Simulation summary

- Sr4PdZn3 (space group Pmm2, #25), neutral interstitial zinc, 32-atom cell: r²SCAN largest shift of a host atom 0.605 Å
- TaRu2Pt (space group P4/mmm), neutral C interstitial, 32-atom cell: r²SCAN largest shift of a host atom 0.101 Å